Simulation summary

OH-terminated m-HfO2(-111) (terminal OH: 2.3 nm⁻², bridging OH: 2.3 nm⁻²), surface Hf atom (bonded to 6 O, and to N of the adsorbate; 2.0 Å below the adsorbate-free surface's top heavy atom) beside intact adsorbed SiH2(NMe2)2, adsorbed at an areal density of 0.76/nm² by PBEsol ΔSCF on r2SCAN+rVV10 geometries (remark: its lab check passed, but had no case like this; its calibration, in a metal, may not carry over; a bond of the surface opens; less sure for a transition metal in a compound) → core-level Hf 4f7/2 binding energy (from the vacuum level of the adsorbate-free surface, calibrated to one measured line) 21.32 eV